First-principles data

* cubic SnTiO₃: GGA-PBEsol Voigt-Reuss-Hill Poisson ratio ν_VRH 0.292, longitudinal sound velocity vl (polycrystalline) 7.259 km/s, S-wave velocity of the polycrystalline material 3.938 km/s, Debye temperature (elastic) 573.5 K
* sodium yttrium scandium sulfide (NaY₂ScS₄) (C2/m), uniaxially strained by +1.5% along [010]: PET-MAD-S 1.6 (machine-learned potential) average volume per atom 20.6 A^3/atom
* TaMnFe₄ intermetallic (P-6m2), at the lattice parameters of VMnFe₄: GGA-PBEsol (remark: doubtful: the average over energy may be far from the value at the Fermi level itself, and can even change the other way) DOS near EF (about ±0.4 eV) 1.326 states/eV per atom
* SnSiC₂ (P-4m2), uniaxially strained by +1.6% along [100]: WC electron effective mass m* 0.30 m_0
* Ge2Si (I4/mmm): DFT-LDA average Fermi velocity 11.08 10⁵ m/s
* FeCo₃PdNi₃ intermetallic (P-4m2): SevenNet-0 (machine-learned potential) minimum optical phonon frequency ω_min at the Γ point (imaginary modes negative) 108.5 1/cm
* silver beryllium antimonide (AgBeSb) (P6₃mc): LAK average volume per atom 21.2 A^3/atom
* InGaPSb (R3m), +6.75% shear strain between [0001] and [1-100]: revTPSS calculated electronic band gap 0.00 eV